Computed values

B3LYP-D4/C-PCM with no outer waters predicts that TiO(C$_6$H$_4$O$_2$)(OH)$_2$²⁻ (aq) (distorted square pyramidal, singlet, ligand bound by 2 phenolic O; ligand, in any protonation state: catecholate) has a shortest bond length from Ti to the ligand's phenolic O of 2.038 Å, a longest bond length from Ti to the ligand's phenolic O of 2.058 Å, a Ti–O(oxido) bond length of 1.692 Å, a shortest distance from Ti to a coordinated hydroxide oxygen of 1.930 Å and a longest Ti–OH bond length of 1.952 Å.